Crystal & Symmetry & Method & Formation enthalpy [eV atom⁻¹] \\
\hline
Mg$_{3}$MoN$_{4}$ & Pmn2$_{1}$, no. 31 & r2SCANh & -0.99 \\